Calculated properties

Na2PbOTe in P4/mmm, on the lattice of Na2CdOTe by r²SCAN+D3(BJ) => reflectance (589 nm) 32.55 %, RI at 589 nm 3.159, absorption index k at 589 nm 1.199, RI at 193 nm 1.593
NaAuF2 in P63/mmc by r²SCAN (remark: doubtful: two programs disagree under PBEsol) => reflectance (589 nm) 17.50 %, absorption index k at 589 nm 0.139
As$_2$B$_5$N$_3$ in Imm2, keeping the B$_5$N$_3$P$_2$ lattice by mBEEF => reflectance (589 nm) 20.45 %, absorption index k at 589 nm 0.066, RI at 193 nm 3.377, absorption index k at 193 nm 1.256
Mg$_5$O$_6$Zn in P$\bar{6}$m2 by TASK => reflectance (589 nm) 5.233 %, RI at 589 nm 1.593, absorption index k at 589 nm 0.000, RI at 193 nm 1.727, absorption index k at 193 nm 0.145
SnSe2 in R-3m by rVV10 => reflectance (589 nm) 37.71 %, RI at 589 nm 3.892, RI at 193 nm 0.881, absorption index k at 193 nm 2.124 [measured: SnSe2 (P-3m1): refractive index 2.88 (along c)]
AuBa$_2$O$_4$Tl in P4/mmm, keeping the Ba$_2$AuInO$_4$ lattice by GGA-PBEsol => reflectance (589 nm) 19.09 %, RI at 589 nm 2.547, absorption index k at 589 nm 0.100, RI at 193 nm 1.863, absorption index k at 193 nm 1.090
RbCs2OCl in P4/mbm by MN15-L => reflectance (589 nm) 7.557 %, RI at 589 nm 1.750, absorption index k at 589 nm 0.098, RI at 193 nm 1.590, absorption index k at 193 nm 0.488
RbBC in P63/mmc by TM => reflectance (589 nm) 24.97 %, RI at 589 nm 2.195, absorption index k at 589 nm 1.222, RI at 193 nm 1.934, absorption index k at 193 nm 0.821
S$_3$Sn$_2$Sr in I4/mmm, keeping the CaSn$_2$S$_3$ lattice by r²SCAN => reflectance (589 nm) 45.16 %, RI at 589 nm 3.905, absorption index k at 589 nm 2.103, RI at 193 nm 1.454, absorption index k at 193 nm 1.588
KSr2NSe in P4/mmm by MS2 => reflectance (589 nm) 18.75 %, RI at 589 nm 2.437, absorption index k at 589 nm 0.429, RI at 193 nm 1.442, absorption index k at 193 nm 1.321